Calculated properties

| crystal | case | functional | remark | ¹¹⁵In isotropic hyperfine coupling constant [MHz] | ¹¹⁵In hyperfine coupling tensor principal component (smallest in magnitude) [MHz] | principal ¹¹⁵In hyperfine coupling constant of intermediate magnitude [MHz] | ¹¹⁵In A-tensor principal value (largest by absolute value) [MHz] |
|---|---|---|---|---|---|---|---|
| InGaZnO₄ (amorphous) | In atom (neighbours O at 2.06, 2.08, 2.16, 2.28 and 2.38 Å; H at 2.35 Å; nearest metal Zn at 3.18 Å; 2.35 Å from the defect) at interstitial H (charge 0; as H on metal; nearest metals Zn at 1.7 Å, Zn at 1.8 Å, In at 2.4 Å, Zn at 2.5 Å and In at 3.2 Å) | HSE06 on r2SCAN geometries | a learned potential made the glass; this method's Ga and In couplings were 30 to 70% too small in two measured radicals; the isotropic part lacks core polarization; this form is never the stable one in HSE06 | -145 | -140 | -145 | -148 |